Crystal; Space group; Case; Functional; Remark; Result
MgAl₂Se₄; I4̄2m; -; DFT-HSE06; -; formation energy -1.12 eV/atom
Cu₂Ag; P3̄m1; -; DFT-PBEsol; -; theoretical energy gap 0.00 eV
NdHI₂; P6₃/mmc; -; r²SCAN+SOC; -; net magnetization 0.75 Bohr magnetons per atom
Hf₂N₂S; P3̄m1; +2.25% uniaxial strain along [0001], other dimensions held; DFT-r2SCAN; -; "average nearest-neighbour interatomic distance 2.255 Å; distance from sulfur to the closest atom in its first coordination shell 2.838 Å; maximum distance from S to its first-shell neighbors 3.166 Å"
BaLa; Cmmm; -; DFT (LDA); -; "density of electronic states g(E) within roughly 0.2 eV on either side of the Fermi level 2.210 states/eV per atom; average vF 2.027 10⁵ m/s"
molybdenum mononitride; P6₃/mmc; +2.4% biaxial strain in the (10-10) plane, other dimensions held; DFT-r2SCAN; -; "density of electronic states g(E) within roughly 0.2 eV on either side of the Fermi level 0.381 states/eV per atom; E(ε) − E(0) 31.20 meV per atom; half-trace of the in-plane stress tensor (compression negative) 19.64 GPa"
Sr4CoCuAg2N2; I4/mmm; -; DFT-HSE06; -; formation energy -0.33 eV/atom
Ta3MoSiP3; Amm2; -; DFT-PBEsol; without LO-TO splitting; maximum zone-center phonon frequency (no LO-TO splitting) 402 cm-1
CsSrScI6; P312; -; M05; -; theoretical min. direct gap 4.704 eV
Cs4AuCuAs2; C2/m; -; DFT-r2SCAN; -; average volume per atom 35.8 Å³ per atom
BaAs3; P21/c; -; DFT-r2SCAN; -; highest Γ-point phonon frequency of the simulation cell 261.6 cm-1
SrMgIrGa; R3m; -; DFT-PBEsol; -; "ρλ figure of merit for basal-plane transport 11.68 10⁻¹⁶ Ω m²; ρ0 × λ (∥ c) 50.09 10⁻¹⁶ Ω m²; VRH Poisson's ratio 0.281; longitudinal wave speed cL in a polycrystal 3.636 km s⁻¹; aggregate shear-wave velocity VS 2.007 km s⁻¹; θD from elastic constants 233.8 K"
Bi₂SO₆; C2/c; -; DFT-r2SCAN; -; "cell length a 14.23 Å; lattice parameter b 4.230 Å; cell length c 8.191 Å; crystal density 7.681 g/cm^3; average nearest-neighbour interatomic distance 1.817 Å; β (conventional cell) 106.7 deg"
In2AsSb; Pmm2; -; optB86b-vdW; doubtful: it includes the strain energy of another functional's geometry; formation energy -0.10 eV/atom
NaLiBe₂As₂; P3̄m1; -; TASK; -; direction-averaged hole mass mh (harmonic mean) 0.359 mₑ
Sr₂TlInCl₆; R3; -; DFT-PBEsol; -; "direction-averaged hole mass mh (harmonic mean) 5.153 mₑ; modulus of rigidity (Hill average) 6.02 GPa; Hill-averaged Young's modulus 16.45 GPa; elastic constant C11 34.20 GPa; elastic constant C12 23.18 GPa; elastic constant C13 16.67 GPa"
Ti4CN3; Pmmm; on the lattice of Zr4CN3; DFT-r2SCAN; -; theoretical energy gap 0.00 eV
Si₂CN₄; Aea2; -1.2% uniaxial strain along [100]; DFT-HSE06; -; theoretical energy gap 5.80 eV
MgHg4Te5; R3m; -; DFT-r2SCAN; doubtful: two programs disagree under PBEsol; cell length c 56.55 Å
double perovskite LiBa2ReO6; Fm-3m; -; DFT-r2SCAN; -; formation energy -2.58 eV/atom
Be₂Ge₂P₃Sb; C2; -; DFT-r2SCAN; -; formation energy -0.21 eV/atom
Mn₂Al₂Ge; P3̄m1; -; DFT-r2SCAN; -; "crystal density 5.165 g/cm^3; average nearest-neighbour interatomic distance 2.509 Å; cell length a 4.136 Å; cell length c 5.132 Å; average distance from the Mn site to its 11 nearest neighbors 2.620 Å"
TiSiO4; I-4; +1.5% biaxial strain in the (001) plane; DFT-PBEsol; -; "E(ε) − E(0) 2.379 meV per atom; half-trace of the in-plane stress tensor (compression negative) 1.300 GPa"
IrPdZnGa; F-43m; -; DFT-PBEsol; without LO-TO splitting; maximum zone-center phonon frequency (no LO-TO splitting) 201 cm-1